ferroelectric orthorhombic (Pca2_1) HfO2(001) sandwiched between RhAl(110) electrodes under short-circuit conditions, 8 cation layers thick, CsCl-type RhAl strained to match the film, single domain with abrupt interfaces, polarization relative to cubic fluorite, layers numbered along the polarization direction / r²SCAN+rVV10 (remark: not checked against measurements) / DOS at the Fermi level in cation layer 7: 0.0040 per eV per cation / DOS at the Fermi level in cation layer 8: 0.074 per eV per cation
tetragonal P4mm BaTiO3(001) ferroelectric capacitor with Pd(001) electrodes under short-circuit boundary conditions, 17 cation planes thick, ending in TiO2, fcc Pd strained to fit the film, abrupt single-domain model, planes counted from the interface that the polarization points away from / r²SCAN+rVV10 (remark: not checked against measurements) / DOS at the Fermi level in cation layer 7: 0.00059 per eV per cation / DOS at the Fermi level in cation layer 8: 2.1e-05 per eV per cation / DOS at the Fermi level in cation layer 9: 0.0026 per eV per cation / DOS at the Fermi level in cation layer 10: 0.00011 per eV per cation / DOS at the Fermi level in cation layer 11: 0.015 per eV per cation / DOS at the Fermi level in cation layer 12: 0.00050 per eV per cation
short-circuited TiN(110)/wurtzite AlN(0001)/TiN(110) capacitor, tFE = 8 cation layers, B1-TiN strained to the FE lattice, abrupt monodomain model, layer 1 at the interface P points away from / r²SCAN+rVV10 (remark: not checked against measurements; the electrode is strained by up to 6.0%) / DOS at the Fermi level in cation layer 7: 0.0038 per eV per cation / DOS at the Fermi level in cation layer 8: 0.021 per eV per cation
short-circuited RuAl(110)/wurtzite AlN(0001)/RuAl(110) capacitor, 8 cation layers thick, CsCl-type RuAl strained to match the film, single domain with abrupt interfaces, layers numbered along the polarization direction / r²SCAN+rVV10 (remark: not checked against measurements; the electrode is strained by up to 6.2%; an electrode reconstructed) / DOS at the Fermi level in cation layer 7: 0.0051 per eV per cation / DOS at the Fermi level in cation layer 8: 0.017 per eV per cation
polar Pca2_1 HfO2(001) slab between the (0001) faces of two hafnium electrodes shorted together, 8 cation planes thick, hcp Hf strained to fit the film, abrupt single-domain model, polarization counted from cubic fluorite, planes counted from the interface that the polarization points away from / r²SCAN+rVV10 (remark: not checked against measurements; the electrode is strained by up to 5.6%) / DOS at the Fermi level in cation layer 7: 0.018 per eV per cation / DOS at the Fermi level in cation layer 8: 0.28 per eV per cation
polar Pca2_1 Hf0.5Zr0.5O2(001) slab between the (110) faces of two tantalum electrodes shorted together, 8 cation planes thick, ordered alloy, bcc Ta strained to fit the film, abrupt single-domain model, polarization counted from cubic fluorite, planes counted from the interface that the polarization points away from / r²SCAN+rVV10 (remark: not checked against measurements) / DOS at the Fermi level in cation layer 7: 0.013 per eV per cation / DOS at the Fermi level in cation layer 8: 0.21 per eV per cation
w-AlN(0001) capacitor (Cr(110) electrodes, shorted, V = 0), 8 cation planes thick, bcc Cr strained to fit the film, abrupt single-domain model, planes counted from the interface that the polarization points away from / r²SCAN+rVV10 (remark: not checked against measurements) / DOS at the Fermi level in cation layer 7: 0.0059 per eV per cation / DOS at the Fermi level in cation layer 8: 0.030 per eV per cation
polar Pca2_1 Hf0.5Zr0.5O2(001) slab between the (110) faces of two molybdenum electrodes shorted together, 8 cation planes thick, ordered alloy, bcc Mo strained to fit the film, abrupt single-domain model, polarization counted from cubic fluorite, polarized from bottom to top, with one O moved from the film's outermost layer into the electrode at the top interface, one per 79 Å², neutral cell, planes counted from the interface that the polarization points away from / r²SCAN+rVV10 (remark: not checked against measurements) / DOS at the Fermi level in cation layer 7: 0.0098 per eV per cation / DOS at the Fermi level in cation layer 8: 0.19 per eV per cation
tetragonal PbZr0.5Ti0.5O3(001) film (space group P4mm) between two short-circuited RuO2-terminated SrRuO3(001) electrodes, 17 cation planes thick, ending in PbO, ordered alloy, cubic perovskite SrRuO3 strained to fit the film, abrupt single-domain model, planes counted from the interface that the polarization points away from / r²SCAN+rVV10 (remark: not checked against measurements) / DOS at the Fermi level in cation layer 7: 4.1e-07 per eV per cation / DOS at the Fermi level in cation layer 8: 2.4e-07 per eV per cation / DOS at the Fermi level in cation layer 9: 3.1e-08 per eV per cation / DOS at the Fermi level in cation layer 10: 5.8e-07 per eV per cation / DOS at the Fermi level in cation layer 11: 5.2e-07 per eV per cation / DOS at the Fermi level in cation layer 12: 1.6e-05 per eV per cation
ferroelectric orthorhombic (Pca2_1) Hf0.5Zr0.5O2(001) sandwiched between IrAl(110) electrodes under short-circuit conditions, 8 cation planes thick, ordered alloy, CsCl-type IrAl strained to fit the film, abrupt single-domain model, polarization counted from cubic fluorite, polarized from bottom to top, with one O vacancy in the outermost layer at the top interface, one per 79 Å², neutral cell, planes counted from the interface that the polarization points away from / r²SCAN+rVV10 (remark: not checked against measurements) / DOS at the Fermi level in cation layer 7: 0.0043 per eV per cation / DOS at the Fermi level in cation layer 8: 0.061 per eV per cation
w-Al0.67Sc0.33N(0001) capacitor (Al(111) electrodes, shorted, V = 0), 8 cation planes thick, ordered alloy with zigzag chains of the rarer cation, fcc Al strained to fit the film, abrupt single-domain model, with 1/3 N added for each outermost cation at its top interface, polarized away from the top interface, planes counted from the interface that the polarization points away from / r²SCAN+rVV10 (remark: not checked against measurements; an electrode reconstructed) / DOS at the Fermi level in cation layer 7: 0.0074 per eV per cation / DOS at the Fermi level in cation layer 8: 0.040 per eV per cation
a shorted capacitor of polar (Pca21) Hf0.5Zr0.5O2 (001) between VO2-ended SrVO3(001) electrodes, 8 cation planes thick, ordered alloy, cubic perovskite SrVO3 strained to fit the film, abrupt single-domain model, polarization counted from cubic fluorite, planes counted from the interface that the polarization points away from / r²SCAN+rVV10 (remark: not checked against measurements; the electrode is strained by up to 6.8%; an electrode reconstructed) / DOS at the Fermi level in cation layer 7: 0.0046 per eV per cation / DOS at the Fermi level in cation layer 8: 0.048 per eV per cation